Calculated properties

SnCl4 (space group P-43m) by HSE06+D3 (remark: doubtful: two programs disagree under rev-vdW-DF2) → volume 34.7 Å³/atom
PdPtNi2 (space group P4/mmm, no. 123), at the lattice parameters of FePtNi2 by HSE06 → magnetic moment 0.68 μB/atom
Rb2AcBiS4 (space group P2/m, no. 10), under 6 GPa by r²SCAN → volume 27.6 Å³/atom
Sr2CAs2ClBr (space group Cm) by HSE06 → lowest optical phonon at the zone centre (negative if imaginary) 33.89 cm⁻¹